{"formula": "stannite CZGeSe", "case": "Fe-on-Cu substitution (Fe_Cu), 1 of 8 replaced", "experiment": "undoped Cu2ZnGeSe4 (phase not stated): band gap 1.63 eV (direct)", "xc": "HISS", "theoretical largest gap near EF [eV]": 0.819, "theoretical ε(lowest unoccupied) − ε(highest occupied) [eV]": 0.819, "net spin magnetisation per cell [μ_B]": 3, "largest on-site spin moment [μ_B]": 2.859}
{"formula": "Ti3Ru2", "sg": "P4/mmm", "case": "(101) surface plane, 9.0 Å thin film", "xc": "HSE06", "D(E) averaged from about 0.2 eV below to about 0.2 eV above EF [states/eV per atom]": 0.405}
{"formula": "Ti2Co3Al2", "sg": "R3m", "case": "(11-20) surface, 4.1 Å film", "xc": "r²SCAN", "remark": "doubtful", "mean nearest-neighbour distance [Å]": 2.387, "geometric slab thickness excluding atomic radii [Å]": 2.905, "min. internuclear distance [Å]": 2.208}
{"formula": "In4Ga4SSe7", "sg": "Cm", "case": "neutral In vacancy defect (Vac_In) (site 2 of 4), 48-atom supercell, elemental reference states", "xc": "r2SCAN+rVV10", "remark": "doubtful: it includes the strain energy of another functional's geometry", "E_f [eV]": 2.5}
{"formula": "ZrTi2V2N5", "sg": "I4/mmm", "case": "(110) surface, 8.5 Å film", "xc": "vdW-DF-cx", "D(E) averaged from about 0.2 eV below to about 0.2 eV above EF [states/eV per atom]": 0.577}
{"formula": "TiCoPtGa", "case": "(100) film, about 10 Å thick, with In for the outermost Ga", "xc": "r²SCAN", "workfunction [eV]": 4.3}
{"formula": "Sc3AsSe2", "sg": "C2/m", "xc": "r²SCAN", "cell volume per atom [A^3/atom]": 21}
{"formula": "Hf2TiInC", "sg": "P2/m", "case": "Sc-on-Hf substitution (Sc_Hf), 1 of 12 replaced", "xc": "HSEsol", "D(E) averaged from about 0.4 eV below to about 0.4 eV above EF [states/eV per atom]": 0.470}
{"formula": "LiCa2NSe", "sg": "P4/mmm", "case": "neutral Li-on-Ca antisite (Li_Ca), 40-atom supercell, elemental reference states", "xc": "PBEsol", "E_f [eV]": 1.9}
{"formula": "AlBN2", "sg": "Pc", "case": "(010) surface plane, 5.6 Å thin film", "xc": "PBEsol", "EA [eV]": 2.5}
{"formula": "SrCuCo2F8", "sg": "Cmmm", "case": "(100) surface, 10.2 Å film", "xc": "HISS", "IP [eV]": 8.5}
{"formula": "Ge3Si2C", "sg": "I-4m2", "case": "(100) surface plane, H-terminated 3.7 Å slab", "xc": "HSE06", "theoretical energy band gap [eV]": 1.8}